Simulation summary

1. TiNiSi4 [F222]: r²SCAN atomic volume 13.1 Å^3/atom